{"compound": "otherwise H-terminated Si(001)-(2×1) with rebonded SB steps", "system": "reaction GeH3CH3(g) → GeH2CH3* + H* (dissociative adsorption) at two neighbouring rebonded atoms at a step's foot (bare Si and bare Si), 4.73 nm² cell", "method": "r2SCAN+rVV10", "d(Ge–Si) at the TS (bond formed) [Å]": 3.45, "d(H–Si) at the TS (bond formed) [Å]": 1.71, "transition-state interatomic distance of the Ge–H bond broken in the reaction [Å]": 1.70, "lower bound on ν_imag at the transition state [cm^-1]": 43}